Simulation summary

| Crystal | Theory | Remark | Thermochemical threshold energy at 0 K [eV] |
|---|---|---|---|
| gas-phase negative ion formation via e⁻ + MoOCl3 → MoOCl2 + Cl⁻ | B2GP-PLYP-D3(BJ)//ωB97X-D3(BJ) | not checked against measurements | -0.06 |